First-principles data

When Ga2AlSb3 [P3m1] is calculated with RPBE, the bulk modulus is 41 GPa.

We ran DFT-LDA on tetragonal Cu2NiO3 [P42/mmc] and found that its energy of formation is -0.95 eV/atom.